The (100) surface of Ru4Rh5 (I4/mmm) (8.0 Å film) was studied in PBEsol, where its E_vac − E_F equals 4.54 eV.
Selenium replacing tellurium (next to 4 Hg) in orthorhombic MgCd₂Hg₂Te₅ (F222) (1 of 15 replaced) was studied in PET-OMat-S (machine-learned potential), where its energy of substitution equals -0.04 eV.
A neutral gallium-on-gold antisite (site 4 of 4) in triclinic MgAu₈Ga₂ (P-1) (simulation box of 33 atoms) was studied in PBEsol, where its electronic DOS in a window of about ±0.4 eV centered on the Fermi energy equals 0.267 states/eV per atom.
A neutral palladium interstitial in hexagonal YPtPdIn (P6₃mc) (pure-element reservoirs, 32-atom supercell) was studied in r²SCAN, where its formation enthalpy equals -0.12 eV.
Within r²SCAN, the (101) surface plane of L10 VIr (17.4 Å thick) is found to have an E_vac − E_F of 4.55 eV.
The (001) surface plane of tetragonal Ir₂Ni (I4/mmm) (16.2 Å thick) was studied in vdW-DF-C09, where its calculated band gap E_g equals 0.00 eV.
Within PET-OMat-S (machine-learned potential), half-Heusler HfRuSb is found to have a ΔH_f of -0.51 eV atom⁻¹.
Within HSE06, the (101) surface of YGa6 (P4/nbm) (9.2 Å film) is found to have an electronic DOS in a window of about ±0.2 eV centered on the Fermi energy of 0.297 states/eV per atom.
Within HSEsol, the (010) surface plane of orthorhombic MnNi₅ (Cmmm) (10.5 Å thick) is found to have a magnetic moment per atom of 1.27 μB/atom.
Sn substituting for Mg (8-fold site) in Mg5Zn3 (P63/mcm) (1 in 20) was studied in HISS, where its electronic DOS in a window of about ±0.4 eV centered on the Fermi energy equals 0.298 states/eV per atom.
Within r²SCAN, lead replacing yttrium in AlB2-type YB₂ (1 of 8 replaced) is found to have a unit-cell edge length a of 3.260 angstrom, a cell parameter along the c axis of 3.970 angstrom, an avg. dopant–NN distance (12 neighbors) of 2.817 angstrom and a relative change in mean atomic volume of 0.318 %.
The (10-10) surface of CoAuSn4 (R-3m) (7.7 Å film) was studied in HSE06 (remark: doubtful: it includes the strain energy of another functional's geometry), where its E_surf equals 0.72 J/m2.
orthorhombic YMoN₃ (Ama2) was studied in mBEEF (remark: doubtful: it includes the strain energy of another functional's geometry), where its ΔH_f equals -1.07 eV atom⁻¹.
A (110) surface slab of MgScAu₂ (thickness of about 9 Å, with substitution of the outermost Au by Zn) was studied in r²SCAN, where its E_vac − E_F equals 3.88 eV.
The (001) surface plane of tetragonal ThPt₂ (I4/mmm) (14.3 Å thick) was studied in LDA (remark: doubtful: it includes the strain energy of another functional's geometry), where its E_surf equals 1.29 J/m2.
Within SevenNet-0 (machine-learned potential), monoclinic TaVPd₁₀ (C2/m) is found to have a ΔH_f of -0.31 eV atom⁻¹.
Within PET-OMat-S (machine-learned potential), Si4C3Ge (Pm) is found to have a volume of 12.6 Å3/atom.
Within r²SCAN, the (111) surface plane of cubic YbPt₃ (Pm-3m) (7.0 Å thick) is found to have an E_vac − E_F of 4.29 eV.
Within HSEsol, a (001) surface slab of Au₂Ag₈Zn (with a thickness of about 12 Å, orientation given in the ordered crystal's own axes) is found to have a calculated band gap E_g of 0.00 eV.
The (110) surface plane of monoclinic Ge₂SbTe₄ (C2/m) (3.9 Å thick) was studied in r2SCAN+SOC, where its electronic DOS in a window of about ±0.2 eV centered on the Fermi energy equals 0.470 states/eV per atom.
Within HSE06, a neutral zinc-site vacancy (site 3 of 3) in tetragonal Ba₂Pt₃PdZn₄ (P-4m2) (pure-element reservoirs, 30-atom supercell) (remark: doubtful: it includes the strain energy of another functional's geometry) is found to have a formation enthalpy of 1.21 eV.
Bismuth replacing vanadium in α-V₂O₅ (Pmmn) (1 of 8 replaced) was studied in r2SCAN+rVV10 (remark: doubtful: the cell isn't fully relaxed), where its energy of substitution equals 7.24 eV.
Within PBEsol, a neutral aluminum-on-arsenic antisite (next to 2 Al and 2 Ga) in orthorhombic Ga₃AlAs₄ (Pmm2) (simulation box of 32 atoms) (remark: doubtful: the moment doesn't fit the electron count, so bands are partly filled on this k-mesh) is found to have a net magnetic moment of the simulation cell (spin only) of 0.889 Bohr magnetons and a maximum atom-resolved spin moment of 0.085 Bohr magnetons.
Bismuth replacing tellurium (site 3 of 7) in monoclinic HgZn₇SeTe₇ (Pm) (1 of 14 replaced) was studied in r²SCAN, where its energy of substitution equals 1.64 eV.